{"compound": "divanadium nitride (V2N)", "space_group": "P4_2/mnm, no. 136", "method": "hybrid DFT (HSE06)", "calculated band gap [eV]": 0.00}